- Ta4Ru in I4/m: DFT-HSE06 average DOS within approximately ±0.2 eV of the Fermi level 0.500 states/eV per atom
- LaAgF4(101) in P4/mmm, thickness t = 13.2 Å: SG4 (remark: doubtful: it includes the strain energy of another functional's geometry) surface energy γ 0.30 J m⁻²
- vanadium diselenide, Cl at the Se position in a sheet, site fraction 1/24: DFT-r2SCAN total magnetic moment per cell 12.99 Bohr magnetons, largest single-site spin moment (m_max) 1.359 Bohr magnetons
- MgTl2SiSe4(100) in I-42m, thickness t = 7.9 Å: LAK (remark: doubtful: it includes the strain energy of another functional's geometry) surface energy γ 0.20 J m⁻²